Calculated properties

formula; symmetry; system; method; remark; result
CGa4Cl6O; R3m; -; DFT (LDA); -; mean electron mass 1.16 electron masses
CoFe4Pd3; P4/mmm, no. 123; -; BEEF-vdW; -; "density of states within about 0.2 eV of the Fermi level 0.778 states/eV per atom; spin polarisation near the Fermi level -67.36 %; largest spin moment on one atom 2.932 μB"
Ag2Cu2EuGe4Sr; C222, no. 21; -; DFT-r2SCAN; -; volume 19.6 Å³ per atom
Nb2NiTaW4; C2/m, no. 12; (001) in-plane biaxial strain of -2%; PET-OMAD-S (machine-learned potential); -; volume 15.5 Å³ per atom
Cu8Sn3; C2/m, no. 12; -; DFT-HSE06; -; volume 14.9 Å³ per atom
CSe; Pnma, no. 62; P = 1 GPa; PET-OMat-S+D3(BJ) (machine-learned potential); doubtful: it relaxed to a cell whose proportions differ from the given one's by over 8%; volume 22.1 Å³ per atom
PbSb2Sr2; Cmc21, no. 36; -; MACE-MPA-0 (machine-learned potential); -; lowest optical phonon at the zone centre (negative if imaginary) 35.57 cm⁻¹
Hf3TiC2S2; P3m1; -; SCAN; -; density of states within about 0.4 eV of the Fermi level 0.231 states/eV per atom